Calculations on one Cu adatom on Cu(111) with substitutional Au at x = 0.25 in the first atomic layer with r2SCAN+rVV10 (remark: not checked against measurements; the added element's arrangement is assumed) yield a lowest hopping diffusion barrier of 0.284 eV.